[r²SCAN molecular dynamics] initially bare TiN(100), then modified (N replaced by 3 Cl: 1.4 per nm²), recoil ejection of Cl from the surface, kick along the outward normal to the Cl atom, which has 1 Cl-Ti bond to the surface and is outermost, 0.71 nm² cell at 0 K (remark: not checked against measurements; the fragment may still share charge with the slab where its flight was stopped): estimated outward kinetic energy of the ejected Cl atom after a recoil of 4.37 eV = 0.18 eV